First-principles data

crystal; symmetry; method; cohesive energy by the RPA [eV per atom]
B2 CoFe; -; the RPA on formation and cohesion (on r2SCAN's orbitals); 4.34
Be8CoNi4; R-3m; the RPA on formation and cohesion (on r2SCAN's orbitals); 3.91
N3ScTi2; P-3m1; the RPA on formation and cohesion (on r2SCAN's orbitals); 6.45
CNNbZr; P4/nmm; the RPA on formation and cohesion (on r2SCAN's orbitals); 7.44